Computed values

[LAK on r2SCAN geometries] amorphous In-Ga-Zn oxide (In:Ga:Zn = 2:2:1), O atom (bonded to 2 Ga and 1 Zn; 3.13 Å from the defect) at interstitial H (charge -1; as a hydroxyl; nearest metals Zn at 2.4 Å, Ga at 2.5 Å, In at 2.5 Å, In at 3.0 Å and Ga at 3.2 Å) (remark: such values missed their lab check; a learned potential made the glass; it may ionize in a larger cell; metals trap two of the electrons, and in HSE06 such forms are almost never as stable as charge +1): ¹⁷O QCC (C_Q) = 5.29 MHz
[binary-encounter-Bethe (BEB) theory on Hartree-Fock orbitals with an ωB97M-V threshold] gaseous GaCl3(NH3), name: amminetrichlorogallium (remark: not checked against measurements): total electron-impact ionization cross section at 12 eV = 0.110 Å², total electron-impact ionization cross section at 15 eV = 1.87 Å², total electron-impact ionization cross section at 20 eV = 5.29 Å², total electron-impact ionization cross section at 30 eV = 9.91 Å², total electron-impact ionization cross section at 50 eV = 13.7 Å², total electron-impact ionization cross section at 70 eV = 14.5 Å²
[harmonic transition-state theory on optB88-vdW//rev-vdW-DF2] NiI* → Ni* + I* on Si-terminated NiSi2(111) (remark: the same calculation in rev-vdW-DF2 missed its lab check on barriers): log10 kf(200 °C) in s⁻¹ = 7.5, log10 kf(300 °C) in s⁻¹ = 8.3, log10 kf(400 °C) in s⁻¹ = 8.9, log10 of the reverse rate coefficient in s⁻¹ per surface site at 300 °C, for unit coverages of the reacting species = 8.9
[ωB97M-V//ωB97X-D3(BJ)] gaseous Ta(NH2)5, name: pentaamidotantalum (remark: not checked against measurements): ionization energy without geometry relaxation = 8.50 eV, adiabatic ionisation energy = 7.64 eV, adiabatic electron affinity Eea = 0.05 eV, E(neutral) − E(anion) at the anion's equilibrium geometry = 0.55 eV
[PBE0-D3(BJ)//ωB97X-D3(BJ)] gas-phase reaction CoCp(CO) + B(OH)(OSiH3)2 → CoH(OB(OSiH3)2)Cp(CO), second reactant: a molecular model of boron's hydroxyl; surface modeled: silica (remark: not checked against measurements): activation enthalpy at 298 K relative to the separated reactants on the singlet surface = 99.8 kJ mol⁻¹
[transition-state theory on rev-vdW-DF2//r2SCAN+rVV10] amorphous SiO2 film surface with an areal OH density of 4.1/nm², reaction O-H* + HfCp2Cl2 → O-Hf(C5H5)Cl2* + CpH (HfCp2Cl2 = dichlorobis(cyclopentadienyl)hafnium) at a full inhibitor layer of bis(dimethylamino)dimethylsilane (bound by SiMe2(NMe2)2 + H* → SiC4H12N* + C2H7N; 2.1 per nm²), 1.45 nm² cell, gas at 10 Pa (remark: not checked against measurements; one patch of a glass that a learned potential made; the slab has a lower form; with estimated vibrations): log10 of the rate constant from the adsorbed state in s⁻¹ at 250 °C = -12.5
[PBE0-D3(BJ)//ωB97X-D3(BJ)] gas-phase dissociative electron attachment e⁻ + BH2(iPr) → BH2 + iPr⁻ (remark: not checked against measurements): 0 K thermochemical limit for the reaction = 4.43 eV
[r2SCAN+rVV10] gadolinium-doped ZrO2, monoclinic P21/c polymorph, 6.25% cation-site substitution, 1.56% of O sites vacant as compensation, clamped to the polar phase's (111) plane at +2% biaxial strain, in its own lowest orientation, one quasi-random Zr30Gd2O63 cell: mean Bader net atomic charge on gadolinium = 2.20 e, mean Bader net atomic charge on zirconium = 2.67 e, mean Bader net atomic charge on oxygen = -1.34 e
[ωB97M-V/C-PCM//B3LYP-D4] aqueous MoO2(OH)-OMoO2OH + NH3 reaction (Mo–O cleavage, MoO3 cluster model), 3 further explicit waters, etchant at 1 mol/L, a path on which the metal first binds the new group (remark: this method missed its lab check; includes the metal's uptake of water; the metal may hold too few waters; forms with a further bridge, which can be much lower, were left out): reactant-complex free energy at 25 °C, referenced to the free reactants = -48.6 kJ mol⁻¹, Gibbs energy of activation for TS1 measured from the separated reactants (Mo-N formation and H transfer, 25 °C) = 14.5 kJ mol⁻¹, free energy at 25 °C of the intermediate with the bond unbroken and a new non-aqua ligand on the metal centre, relative to the isolated reactants = -23.2 kJ mol⁻¹, G_rel of the product complex (25 °C, reference: infinitely separated reactants) = 2.9 kJ mol⁻¹
[r²SCAN] tetragonal SrTiO3 (space group I4/mcm), Hf on Ti's site, charge 0: mean Bader charge per atom for 6 O atoms lying 2.0 Å from the defect center = -1.33 e, mean Bader charge per atom for 8 Sr atoms lying 3.4 Å from the defect center = 1.62 e, q_Bader(Ti) for one atom 3.9 Å from the defect center = 2.30 e, q_Bader(Ti) for one atom 4.0 Å from the defect center = 2.30 e
[GGA-PBEsol] antipolar orthorhombic ZrO2 (space group Pbca) with substitutional scandium at 6.25% of cation sites, charge-compensating vacancies at 1.56% of O sites and uncompensated vacancies at another 1.56% of O sites, stress-free, one quasi-random Zr30Sc2O62 cell (remark: not checked against measurements): shortest cell edge in the pseudocubic setting = 5.020 angstrom, second-longest pseudocubic lattice parameter = 5.073 angstrom, length of the longest pseudocubic cell edge = 5.234 angstrom
[r2SCAN+rVV10//rev-vdW-DF2] reaction Ru(C6H6)(tmm)(g) + 10 HCOOH(g) → Ru(s) + 20 CO(g) + 16 H2(g), tmm: trimethylenemethane (remark: this method missed its lab check, putting depositions too far uphill): electronic energy change of the reaction, ΔE = 25.25 eV, ΔrG at 200 °C, pi = 1 bar for every gas = 4.47 eV, ΔrG at 300 °C, pi = 1 bar for every gas = 1.01 eV, ΔrG at 400 °C, pi = 1 bar for every gas = -2.48 eV